CoAl (Pm-3m), free-standing 0.46 nm diameter [110] nanowire, 6 atoms per repeat, as Al3Co3 by RPBE on rescaled PBEsol geometries (remark: partly reconstructed from the ideal cut) -> largest atomic magnetic moment 1.66 μB, lowest atomic magnetic moment (negative if opposed to the largest) -0.04 μB, net sum of the atomic magnetic moments (per 6-atom cell) 3.25 μB